Calculated properties

We ran r2SCAN on tetragonal AgGa$_2$AsSe$_2$ in No. 119 (temperature: 600, carriers: electrons, doping: 19) and found that its effective polar phonon energy is 25 meV and its longitudinal elastic modulus (AMSET input) is 94 GPa.
When ScAlCO in R-3m (temperature: 300, carriers: holes, doping: 19) is calculated with r2SCAN, the effective polar phonon energy is 71 meV and the longitudinal elastic modulus (AMSET input) is 358 GPa.
We ran r2SCAN on hexagonal NaSrP in No. 189 (temperature: 300, carriers: electrons, doping: 19) and found that its effective polar phonon energy is 32 meV and its longitudinal elastic modulus (AMSET input) is 83 GPa.
We ran r2SCAN on tetragonal KMgP in No. 129 (temperature: 300, carriers: electrons, doping: 19) and found that its effective polar phonon energy is 32 meV and its longitudinal elastic modulus (AMSET input) is 63 GPa.
When tetragonal Mg$_2$SnGeP$_4$ in No. 82 (temperature: 900, carriers: electrons, doping: 19) is calculated with r2SCAN, the effective polar phonon energy is 45 meV and the longitudinal elastic modulus (AMSET input) is 111 GPa.
When GdFeO3-type BiRhO$_3$ is calculated with phonons at Γ and the response to a field (r²SCAN), the effective polar phonon energy is 32 meV.
When tetragonal SrWO$_4$ (temperature: 900, carriers: electrons, doping: 19) is calculated with r²SCAN+U, the effective polar phonon energy is 44 meV and the longitudinal elastic modulus (AMSET input) is 121 GPa.
When Bi2OSe2 in P4/nmm (temperature: 300, carriers: electrons, doping: 19) is calculated with phonons at Γ and the response to a field (r²SCAN+rVV10), the effective polar phonon energy is 21 meV.
We ran r2SCAN on cubic CdZn$_3$S$_4$ in No. 215 (temperature: 300, carriers: holes, doping: 19) and found that its effective polar phonon energy is 40 meV and its longitudinal elastic modulus (AMSET input) is 112 GPa.